SnSiS2Te2 [No. 6] by PBE+D3(BJ) (remark: doubtful) -> mean distance from the Si site to its 3 nearest neighbours 2.370 Å